1. CoNiGeSi (space group P4mm), on the lattice of PtNiGeSi: GGA-PBEsol total magnetic moment per atom 0.1 μB/atom
2. Cr3As2Sb (space group Pm): GGA-PBE total magnetic moment per atom 1.3 μB/atom
3. VSnS3Se (space group P3m1): PBE+D3(BJ) total magnetic moment per atom 0.2 μB/atom
4. SnVO4 (space group Cmmm), [100]–[001] shear strain: +3.6%: PBE+U total magnetic moment per atom 0.2 μB/atom
5. MnBaGe (space group P4/nmm), (001) in-plane biaxial strain of -2.4%, no out-of-plane cell relaxation: GGA-PBE total magnetic moment per atom 0.0 μB/atom
6. Co3RuGeSi3 (space group R3), (0001) in-plane biaxial strain of +1.5%: LDA total magnetic moment per atom 0.1 μB/atom
7. In2RhMn (space group Fm-3m), pressurized to 3 GPa: GGA-PBE total magnetic moment per atom 0.9 μB/atom
8. TiVO4 (space group P21/c): WC total magnetic moment per atom 0.2 μB/atom
9. VTiHf2N4 (space group P2/m): HSEsol total magnetic moment per atom 0.0 μB/atom
10. MnMgS2 (space group C2/m), [001]–[010] shear strain: +0.75%: GGA-PBE total magnetic moment per atom 0.0 μB/atom
11. TaTiBa2O6 (space group P4/mmm), lattice fixed to that of Ba2HfTaO6: GGA-PBE total magnetic moment per atom 0.1 μB/atom
12. CdCl2-type manganese(II) chloride, lattice fixed to that of CdCl2: vdW-DF-C09 total magnetic moment per atom 1.7 μB/atom